formula, space group, system, method, Bader charge of Y (one atom 3.3 Å from the defect's centre) [e], Bader charge of O (mean over 2 atoms 3.4 Å from the defect's centre) [e], Bader charge of Y (one atom 3.8 Å from the defect's centre) [e], Bader charge of Y (one atom 4.1 Å from the defect's centre) [e], Bader charge of O (one atom 4.4 Å from the defect's centre) [e], Bader charge of Y (one atom 4.4 Å from the defect's centre) [e]
cubic yttria, Ia-3, "Zr(Y)–Si(Y), charge -2, on the Y site with 6 O at 2.25 to 2.33 Å and the Y site with 6 O at 2.28 Å", DFT (r2SCAN), 2.15, -1.44, 2.07, 2.20, -1.45, 2.12